compound  symmetry  system  functional  net spin magnetization integrated over the cell [μB]  maximum atom-resolved spin moment [μB]
HfSn2SiO8  I-4m2  Al dopant on a Si site, 1 of 4 replaced  DFT-PBEsol  0.980  0.089